DFT results

Calculations on initially bare, fully dehydroxylated (siloxane-bridged) α-quartz SiO$_2$(0001) after loss of 0.7 O/nm² and uptake of 2 Cl per O lost (simulation cell with a 1.44 nm² cross-section parallel to the surface) with r²SCAN+rVV10 (remark: a rebuilt layer, which a real surface needn't reach) yield a lowest unoccupied state in the upper half of the slab, referenced to the vacuum level of -2.32 eV. Calculations on rearranged OH-terminated amorphous Al$_2$O$_3$ with 0.9 OH/nm² replaced by Br (simulation cell with a 1.11 nm² cross-section parallel to the surface) with HSE06//r²SCAN+rVV10 (remark: a rebuilt layer, which a real surface needn't reach; one patch of a glass that a learned potential made) yield a lowest unoccupied state in the upper half of the slab, referenced to the vacuum level of -2.04 eV.